Computed values

r2SCAN predicts that a (10-10)-oriented surface of InAu2Sr (P63/mmc, no. 194) (film thickness 4.1 Å) has a mean distance to the nearest neighbour of 2.921 Å, a distance between the film's outermost nuclei of 2.679 Å and a shortest distance between two atoms of 2.900 Å. r2SCAN predicts that Al substituting for Si in Mg2Si (Pnma, no. 62) (1 of 16 replaced) has a lattice constant a of 7.015 Å, a lattice constant b of 4.192 Å, a lattice constant c of 8.031 Å, a mean distance from the doped site to its 9 nearest neighbours of 2.876 Å and a change in volume per atom of 0.682 %. optB88-vdW gives Hg substituting for Tl in NbTlBa2O6 (I4/m, no. 87) (1 of 4 replaced) a substitution energy of 1.9 eV. r2SCAN+rVV10 gives a freestanding sheet of Sb2STe2 (Pm, no. 6) (2-layer-thick film) a computed band gap of 0.6 eV. HSE06 predicts that S substituting for F (next to 1 Al) in weberite (AlMgNa2F7) (1 of 28 replaced) has a computed widest gap near the Fermi level of 3.588 eV, a computed gap between filled and empty levels of 2.067 eV, a net spin moment of the cell of 1 μB and a largest spin moment on one atom of 0.630 μB. PBEsol gives a neutral Pt-on-Y antisite in AlPt3Y2Si4 (P-4m2, no. 115) (cell size N_atoms = 30) a density of states within about 0.4 eV of the Fermi level of 0.307 states/eV per atom. MS0 predicts that a (010)-oriented surface of GeSi5 (Pmn21, no. 31) (11.6-Å-thick slab passivated with hydrogen) (remark: doubtful: it includes the strain energy of another functional's geometry) has a surface energy relative to the bulk and H2 molecules of 0.010 J/m². PBEsol predicts that AgBa4Ge (C2/c, no. 15) (remark: without LO-TO splitting) has a highest zone-center phonon frequency of 112 cm-1.